Calculated properties

gaseous Nb(PH2)F4 | ωB97X-D3(BJ) | permanent electric dipole moment (μ): 0.98 D
4H-SiC(000-1), with one H on each top C atom, after adsorbing 12.2 O per nm², 0.98 nm² cell | HSE06//r²SCAN+rVV10 (remark: a rebuilt layer, which a real surface needn't reach; on the hexagonally stacked one of this polytype's two terraces; r2SCAN+rVV10 missed its lab check on level shifts) | ΔV_vac relative to the unmodified surface, referenced to the bulk-like potential in the slab interior: 0.23 eV
tetragonal GeO₂, Os_Ge defect, overall spin moment 0 μB when the defect charge is +2, 1 μB when it is +1 | HSE06 hybrid DFT (remark: such values missed their lab check) | emission FWHM at 0 K for electron capture in charge state +2: 0.58 eV
H-saturated (2×1) dimer surface of Si(100), one H per dimer atom, after 3.4 nm⁻² of H→F exchange, one impact of a neutral 25 eV Ar atom, normal incidence, impact parameter 1.44 Å to F (1.5 Å above the top) and 1.75 Å to Si (at the top), slab at 0 K | r²SCAN molecular dynamics (remark: one trajectory, not a mean) | kinetic energy of the atoms remaining in or on the target in the last MD frame (339 fs): 6.48 eV | final potential energy gain after 339 fs: 8.80 eV | heat carried away to the surrounding material via damping during the entire 339 fs simulation: 5.35 eV
hexagonal La2O3 (P-3m1), N on O's site next to Zr on La's site, in its lowest form at each charge | DD-r²SCAN (remark: the supercell may bias an open shell's anisotropy; not checked against measurements) | lowest principal value of the force dipole tensor at defect charge q = +3, Fermi level at the top of the valence band (positive when it dilates the crystal): 0.0 eV | middle principal elastic dipole moment at charge +3, Fermi level at VBM (sign convention: positive expands the crystal): 2.3 eV | most positive principal value of the elastic dipole tensor for charge state +3, Fermi level pinned at the VBM (positive for an expansive defect): 4.3 eV
bare Ru(0001), N atom (in C8H24N4Ta; bonded to 2 C and Ta; N-C 1.44 to 1.46 Å, N-Ta 2.05 Å) of reacted Ta(NMe2)5 (split into C8H24N4Ta (on Ru) and C2H6N (on Ru)), coverage 0.99 per nm² | PBEsol ΔSCF on r²SCAN+rVV10 geometries (remark: not checked against measurements; other products may be lower) | core-level N 1s binding-energy shift (relative to N bonded to 2 C and Ta in gaseous Ta(NMe2)5, a mean over 5 such atoms, after adding the adsorbate-free surface's work function): 0.29 eV
Ga₂O₃ in the amorphous state, O atom (bonded to 3 Ga; 3.76 Å from the defect) (the higher in coupling of 2 such) at interstitial H (charge -1; as a hydroxyl; nearest metals Ga at 2.3 Å, Ga at 2.3 Å, Ga at 2.4 Å, Ga at 2.5 Å and Ga at 2.9 Å) | LAK on r²SCAN geometries (remark: such values missed their lab check; a learned potential made the glass; metals trap two of the electrons; includes a lasting rearrangement of the glass) | C_Q(¹⁷O): 5.70 MHz
Si₃H₈(ads) → SiH₃SiHSiH₃(ads) + H(ads) on WSi₂(112) (tetragonal, Si termination, Cl precoverage 8.0 nm⁻²), cell cross-section 1.24 nm^2 | harmonic transition-state theory on r²SCAN+rVV10//rev-vdW-DF2 (remark: the same calculation in rev-vdW-DF2 missed its lab check on clean surfaces' barriers; the surface itself rearranges; the layer rearranges into a lower form than its reference; the layer has a lower arrangement that the search missed; counts from the reactant's rearranged layer; the top may be too high, as its layer is in a higher form than the reactant's; may include a further rebuilding of the surface) | decadic logarithm of the forward rate coefficient in s⁻¹ at 200 °C: -6.3 | decadic logarithm of the forward rate coefficient in s⁻¹ at 300 °C: -3.3 | decadic logarithm of the forward rate coefficient in s⁻¹ at 400 °C: -1.1
Mg on Ta's site in amorphous Ta75Si25, mean over sites | PBEsol on r²SCAN geometries (remark: not checked against measurements; a learned potential made the glass) | substitution energy with bulk Mg and bulk Ta as reference states: 1.09 eV
rutile SnO₂(110) fluorinated to a coverage of 9.3 F atoms/nm², reaction Sn* + F* + HI(g) → SnI* + HF(g) at a top Sn atom (originally bonded to 5 O and 1 F), 1.29 nm^2 surface supercell | rev-vdW-DF2//r²SCAN+rVV10 (remark: not checked against measurements; sensitive to the slab's thickness) | ΔE_uptake of the ligand: -0.51 eV
V_Ga near the interface of pseudomorphic Al₀.₅Ga₀.₅N on GaN(0001), depth 1.6 Å in GaN, interface 2 = N-polar (000-1) GaN meeting Al₀.₅Ga₀.₅N, 4 N nearest neighbours | HISS (remark: one site in one model; a broken-symmetry spin state; the same calculation in HSE06 missed its lab check) | effective U for charge state 0: 0.49 eV
interstitial O near the interface of amorphous ZrO2 on amorphous Al2O3, 4.4 Å into the amorphous ZrO2 from interface 2, bonded to 2 O + 1 Zr at charge +2, bonded to 3 Zr at charge -2 | HISS (remark: one site in one model; a metastable level in HSE06; the same calculation in HSE06 missed its lab check) | defect level (0/-1) above EV of a-ZrO₂: 2.49 eV
bare (-111) surface of monoclinic ZrO₂, etch step *OH + *OH → *O + H2O(g) (H2O forming from OH and a neighbouring OH; once the site has reacted with 2 HF), 1.33 nm^2 surface supercell | rev-vdW-DF2//r²SCAN+rVV10 (remark: not checked against measurements; the initial surface may have a lower form) | ΔE_rxn including desorption of the products: 2.57 eV | reaction energy to the adsorbed products, before desorption: 0.92 eV
reaction IrCp(CO)2* → IrCp(CO)* + CO* on Ir(211) precovered with 1.6 (Cp) per nm², cell cross-section 1.82 nm^2 | RPBE//rev-vdW-DF2 | barrier height from the adsorbed reactant to the transition state: 0.00 eV | ETS − E(gas-phase reactant): -2.12 eV | transition-state destabilisation relative to the clean surface, both energies referenced to the gas (positive = less stable): 0.49 eV
amorphous 1:4:1 indium-gallium-zinc oxide, O atom (bonded to 1 In, 2 Ga and 1 Zn; 2.58 Å from the defect) at an O vacancy holding one H (charge +1; as H on metal; the missing O was bonded to 1 In, 2 Ga and 1 Zn; nearest metals Ga at 1.8 Å, Zn at 2.1 Å, Ga at 2.3 Å, In at 2.4 Å and Ga at 3.5 Å) | LAK on r²SCAN geometries (remark: such values missed their lab check; a learned potential made the glass) | C_Q(¹⁷O): -2.62 MHz
OC(O)CC(O)O adsorbed on Pt(111) | rev-vdW-DF2 | d_min(O–Pt), adsorbate O to surface Pt: 2.02 Å | d_min(C–Pt), adsorbate C to surface Pt: 2.08 Å | r_max(O–C), adsorbate-internal bonds: 1.33 Å | longest intra-adsorbate C-C bond length: 1.53 Å